DFT results

1. monoclinic HfO2 (P21/c), vacancy of O next to interstitial H, on the O site with 4 Hf neighbours at a mean 2.20 Å, net spin 1 μB at charge 0 and 0 μB at charge -1, in a metastable form at charge 0: HISS (remark: one charge is never the lowest (negative U); one vibration describes it poorly; such values missed their lab check) Huang–Rhys factor in charge state 0, starting from the geometry of charge state -1 34, effective phonon energy ħΩ in charge state 0, along the 0/-1 configuration coordinate 48 meV, Huang–Rhys factor in charge state -1, starting from the geometry of charge state 0 27, effective phonon energy ħΩ in charge state -1, along the 0/-1 configuration coordinate 44 meV
2. GaAs, H<sub>i</sub>–N<sub>As</sub>, net magnetization 1 μB (q = 0), 0 μB (q = -1), metastable geometry for q = 0: HSE06 hybrid DFT (remark: one vibration describes it poorly; from an extrapolated curve; such values missed their lab check) Huang–Rhys factor in charge state 0, starting from the geometry of charge state -1 54
3. InGaZnO<sub>4</sub> (P2/m), O<sub>i</sub>–O<sub>i</sub>, ordered-cation model, N↑ − N↓ equivalent to 0 μB at q = +2 and 1 μB at q = +1, q = +2 not in its lowest-energy configuration but a metastable one: DD-r2SCAN (remark: a lower electronic state was found; one charge is never the lowest (negative U); the pair isn't bound at some charges; one vibration describes it poorly; from an extrapolated curve; such values missed their lab check) Huang–Rhys factor in charge state +1, starting from the geometry of charge state +2 110
4. HfZrO<sub>4</sub> (Pc), V<sub>Hf</sub> defect, net magnetization 0 μB (q = -2), 1 μB (q = -3), metastable geometry for q = -3: HISS (remark: a lower electronic state was found; one charge is never the lowest (negative U); one vibration describes it poorly; such values missed their lab check) Huang–Rhys factor in charge state -2, starting from the geometry of charge state -3 38, effective phonon energy ħΩ in charge state -2, along the -2/-3 configuration coordinate 96 meV, effective phonon energy ħΩ in charge state -3, along the -2/-3 configuration coordinate 52 meV
5. 2H-MoS<sub>2</sub>, H<sub>i</sub> defect, total spin moment of 0 μB in the +1 charge state and 1 μB in the 0 charge state: HSE06 hybrid DFT (remark: one vibration describes it poorly; such values missed their lab check) Huang–Rhys factor in charge state +1, starting from the geometry of charge state 0 11, effective phonon energy ħΩ in charge state +1, along the +1/0 configuration coordinate 66 meV, Huang–Rhys factor in charge state 0, starting from the geometry of charge state +1 5.5, effective phonon energy ħΩ in charge state 0, along the +1/0 configuration coordinate 61 meV
6. corundum (Al<sub>2</sub>O<sub>3</sub>), Ta<sub>Al</sub> defect, total spin moment of 3 μB in the -1 charge state and 2 μB in the -2 charge state: r2SCAN meta-GGA (remark: one vibration describes it poorly; such values missed their lab check) Huang–Rhys factor in charge state -1, starting from the geometry of charge state -2 48, effective phonon energy ħΩ in charge state -1, along the -1/-2 configuration coordinate 44 meV, effective phonon energy ħΩ in charge state -2, along the -1/-2 configuration coordinate 49 meV, emission FWHM at 0 K for hole capture in charge state -2 0.59 eV
7. ZnO, P<sub>O</sub> defect, total spin moment of 0 μB in the +1 charge state and 1 μB in the 0 charge state: HISS (remark: one charge is never the lowest (negative U); a lower electronic state was found; one vibration describes it poorly; from an extrapolated curve; such values missed their lab check) Huang–Rhys factor in charge state 0, starting from the geometry of charge state +1 95
8. diamond cubic Si (Fd-3m), interstitial Si, net spin 1 μB at charge +1 and 0 μB at charge 0, in a metastable form at charge +1: HSE06 hybrid DFT (remark: one charge is never the lowest (negative U); one vibration describes it poorly; such values missed their lab check) Huang–Rhys factor in charge state +1, starting from the geometry of charge state 0 25, effective phonon energy ħΩ in charge state +1, along the +1/0 configuration coordinate 12 meV, Huang–Rhys factor in charge state 0, starting from the geometry of charge state +1 27, effective phonon energy ħΩ in charge state 0, along the +1/0 configuration coordinate 17 meV, emission bandwidth at 0 K for electron capture by a center of charge +1 0.14 eV
9. GaN, Ta<sub>i</sub> defect, net magnetization 1 μB (q = +2), 0 μB (q = +1), metastable geometry for q = +1: r2SCAN meta-GGA (remark: the same atoms are lower as another defect; one charge would lose its carrier to a band; one vibration describes it poorly; such values missed their lab check) Huang–Rhys factor in charge state +2, starting from the geometry of charge state +1 23, effective phonon energy ħΩ in charge state +2, along the +2/+1 configuration coordinate 19 meV, effective phonon energy ħΩ in charge state +1, along the +2/+1 configuration coordinate 20 meV, emission FWHM at 0 K for hole capture in charge state +1 0.31 eV
10. bixbyite In<sub>2</sub>O<sub>3</sub> (Ia-3), Se<sub>O</sub> defect, total spin moment of 0 μB in the +6 charge state and 1 μB in the +5 charge state: r2SCAN meta-GGA (remark: it has rearranged away from the named sites; one charge is never the lowest (negative U); an unsure charge correction; one vibration describes it poorly; from an extrapolated curve; such values missed their lab check) Huang–Rhys factor in charge state +6, starting from the geometry of charge state +5 36, Huang–Rhys factor in charge state +5, starting from the geometry of charge state +6 56
11. α-quartz SiO<sub>2</sub>, P<sub>Si</sub>–P<sub>Si</sub>, total spin moment of 1 μB in the +1 charge state and 0 μB in the 0 charge state: HSE06 hybrid DFT (remark: one charge is never the lowest (negative U); one vibration describes it poorly; such values missed their lab check) Huang–Rhys factor in charge state +1, starting from the geometry of charge state 0 54, effective phonon energy ħΩ in charge state +1, along the +1/0 configuration coordinate 33 meV, Huang–Rhys factor in charge state 0, starting from the geometry of charge state +1 78, effective phonon energy ħΩ in charge state 0, along the +1/0 configuration coordinate 28 meV, emission bandwidth at 0 K for electron capture by a center of charge +1 0.77 eV, emission FWHM at 0 K for hole capture in charge state 0 0.63 eV
12. wurtzite AlN (P63mc), C on Al's site, net spin 1 μB at charge +2 and 0 μB at charge +1: DD-r2SCAN (remark: one vibration describes it poorly; from an extrapolated curve; such values missed their lab check) Huang–Rhys factor in charge state +2, starting from the geometry of charge state +1 47
13. monoclinic ZrO2 (P21/c), interstitial O, net spin 0 μB at charge 0 and 1 μB at charge -1: HSE06 hybrid DFT (remark: a lower electronic state was found; one charge is never the lowest (negative U); one vibration describes it poorly; from an extrapolated curve; such values missed their lab check) Huang–Rhys factor in charge state -1, starting from the geometry of charge state 0 120
14. β-Ga2O3 (C2/m), C on O's site next to interstitial H, on the O site with 3 Ga neighbours at a mean 1.91 Å, net spin 0 μB at charge +3 and 1 μB at charge +2, in a metastable form at charge +3: r2SCAN meta-GGA (remark: it has rearranged away from the named sites; one charge is never the lowest (negative U); one vibration describes it poorly; from an extrapolated curve; such values missed their lab check) Huang–Rhys factor in charge state +2, starting from the geometry of charge state +3 65
15. β-Si<sub>3</sub>N<sub>4</sub>, H<sub>i</sub>–V<sub>N</sub>, N site surrounded by 3 Si atoms averaging 1.74 Å away, m<sub>tot</sub>(q = 0) = 0 μB, m<sub>tot</sub>(q = -1) = 1 μB, q = 0 not in its ground-state configuration: DD-r2SCAN (remark: one charge is never the lowest (negative U); one vibration describes it poorly; such values missed their lab check) Huang–Rhys factor in charge state 0, starting from the geometry of charge state -1 29, effective phonon energy ħΩ in charge state 0, along the 0/-1 configuration coordinate 49 meV, Huang–Rhys factor in charge state -1, starting from the geometry of charge state 0 31, effective phonon energy ħΩ in charge state -1, along the 0/-1 configuration coordinate 43 meV, emission bandwidth at 0 K for electron capture by a center of charge 0 0.56 eV, emission FWHM at 0 K for hole capture in charge state -1 0.55 eV
16. alpha-quartz GeO<sub>2</sub> (P3<sub>1</sub>21), F<sub>O</sub> defect, total spin moment of 0 μB in the +1 charge state and 1 μB in the 0 charge state: HSE06 hybrid DFT (remark: one charge is never the lowest (negative U); one vibration describes it poorly; such values missed their lab check) Huang–Rhys factor in charge state +1, starting from the geometry of charge state 0 84, effective phonon energy ħΩ in charge state +1, along the +1/0 configuration coordinate 27 meV, effective phonon energy ħΩ in charge state 0, along the +1/0 configuration coordinate 21 meV, emission FWHM at 0 K for hole capture in charge state 0 0.56 eV
17. Ge, Sn<sub>Ge</sub>–N<sub>Ge</sub>, total spin moment of 1 μB in the 0 charge state and 0 μB in the -1 charge state: r2SCAN meta-GGA (remark: one vibration describes it poorly; from an extrapolated curve; such values missed their lab check) Huang–Rhys factor in charge state 0, starting from the geometry of charge state -1 22
18. hexagonal La<sub>2</sub>O<sub>3</sub> (P-3m1), substitutional vanadium impurity at the lanthanum site, total spin moment of 2 μB in the 0 charge state and 3 μB in the -1 charge state: r2SCAN meta-GGA (remark: one vibration describes it poorly; from an extrapolated curve; such values missed their lab check) Huang–Rhys factor in charge state -1, starting from the geometry of charge state 0 55
19. zinc-blende ZnS, N<sub>S</sub> defect, total spin moment of 1 μB in the 0 charge state and 0 μB in the -1 charge state: r2SCAN meta-GGA (remark: one vibration describes it poorly; one charge would lose its carrier to a band; from an extrapolated curve; such values missed their lab check) Huang–Rhys factor in charge state 0, starting from the geometry of charge state -1 15
20. GaP, Ga<sub>i</sub> defect, total spin moment of 0 μB in the +1 charge state and 1 μB in the 0 charge state: HSE06 hybrid DFT (remark: one charge is never the lowest (negative U); one vibration describes it poorly; from an extrapolated curve; such values missed their lab check) Huang–Rhys factor in charge state 0, starting from the geometry of charge state +1 56
21. CaF<sub>2</sub> (Fm-3m), F<sub>i</sub> defect, total spin moment of 0 μB in the +1 charge state and 1 μB in the 0 charge state: r2SCAN meta-GGA (remark: the spin is unsure; may be a broken-symmetry spin state; one vibration describes it poorly; one charge would lose its carrier to a band; such values missed their lab check) Huang–Rhys factor in charge state +1, starting from the geometry of charge state 0 14, effective phonon energy ħΩ in charge state +1, along the +1/0 configuration coordinate 22 meV, Huang–Rhys factor in charge state 0, starting from the geometry of charge state +1 85, effective phonon energy ħΩ in charge state 0, along the +1/0 configuration coordinate 24 meV